Computed values

HCl on trimethylsilylated α-cristobalite SiO2(101) (2.4 OSiMe3 and 2.4 OH per nm²), 0.61 intact molecules per nm² by r²SCAN+rVV10 (remark: not checked against measurements; distant slab atoms move, so it may depend on the cell's size; one of several forms of this termination) -> adsorption energy, defined as E(adsorbate/surface) − E(surface) − E(free adsorbate) -0.49 eV
HCl adsorbed on Si(111), with one Cl on each top Si atom, coverage 0.87 per nm², intact by CCSD(T)-corrected RPA+rSE//r²SCAN+rVV10 (remark: not checked against measurements) -> adsorption energy, defined as E(adsorbate/surface) − E(surface) − E(free adsorbate) -0.15 eV
SiF2 adsorbate on a hydroxylated α-Al2O3(0001) surface with a bridging OH coverage of 15.3 per nm², 0.73 intact molecules per nm² by r²SCAN+rVV10 (remark: not checked against measurements) -> adsorption energy, defined as E(adsorbate/surface) − E(surface) − E(free adsorbate) -1.52 eV
BuSH adsorbed on amorphous HfO2 with 6.7 OH per nm², 0.84 intact molecules per nm² by r²SCAN+rVV10 (remark: not checked against measurements; one small patch, and a learned potential made the glass) -> adsorption energy, defined as E(adsorbate/surface) − E(surface) − E(free adsorbate) -1.09 eV